First-principles data

formula	symmetry	method	result
YbOsB₄	No. 55	r2SCAN	mean Bader atomic volume of ytterbium 12.4 Å^3; mean Bader atomic volume of osmium 15.0 Å^3; mean Bader atomic volume of boron 8.1 Å^3
Ti4C2SeS	P-6m2	r2SCAN	mean Bader atomic volume of titanium 8.8 Å^3; mean Bader atomic volume of carbon 13.8 Å^3; mean Bader atomic volume of selenium 21.2 Å^3; mean Bader atomic volume of sulfur 19.3 Å^3
Ti₃Sb₂	No. 62	r2SCAN	mean Bader atomic volume of titanium 13.1 Å^3; mean Bader atomic volume of antimony 30.5 Å^3
MgMn₅Rh₆	No. 71	r2SCAN	mean Bader atomic volume of magnesium 5.0 Å^3; mean Bader atomic volume of manganese 10.6 Å^3; mean Bader atomic volume of rhodium 18.5 Å^3
Tl₃Sc₃TiSe₈	No. 166	r²SCAN+rVV10	mean Bader atomic volume of thallium 29.7 Å^3; mean Bader atomic volume of scandium 10.7 Å^3; mean Bader atomic volume of titanium 10.0 Å^3; mean Bader atomic volume of selenium 32.1 Å^3
Ba₉Ta₂(N₃)N₉	No. 2	r2SCAN	mean Bader atomic volume of barium 26.5 Å^3; mean Bader atomic volume of tantalum 12.8 Å^3; mean Bader atomic volume of nitrogen 18.4 Å^3
Ca₃Cr₂O₈ (calcium chromate(V))	No. 5	r²SCAN+U	mean Bader atomic volume of calcium 11.9 Å^3; mean Bader atomic volume of chromium 7.3 Å^3; mean Bader atomic volume of oxygen 14.0 Å^3
CsNa3(NO3)4	R32	r2SCAN	mean Bader atomic volume of cesium 33.2 Å^3; mean Bader atomic volume of sodium 8.8 Å^3; mean Bader atomic volume of nitrogen 6.1 Å^3; mean Bader atomic volume of oxygen 17.2 Å^3
TiNb₆Mo₃	No. 11	r2SCAN	mean Bader atomic volume of titanium 12.1 Å^3; mean Bader atomic volume of niobium 17.1 Å^3; mean Bader atomic volume of molybdenum 18.8 Å^3
MgGaAl₃	No. 11	r2SCAN	mean Bader atomic volume of magnesium 7.0 Å^3; mean Bader atomic volume of gallium 28.4 Å^3; mean Bader atomic volume of aluminum 18.4 Å^3
CaPbHgCl6	P-31c	r²SCAN+rVV10	mean Bader atomic volume of calcium 13.1 Å^3; mean Bader atomic volume of lead 24.5 Å^3; mean Bader atomic volume of mercury 19.6 Å^3; mean Bader atomic volume of chlorine 32.4 Å^3
Ba₂Ag₃InGa₄	No. 115	r2SCAN	mean Bader atomic volume of barium 26.9 Å^3; mean Bader atomic volume of silver 24.6 Å^3; mean Bader atomic volume of indium 25.3 Å^3; mean Bader atomic volume of gallium 21.7 Å^3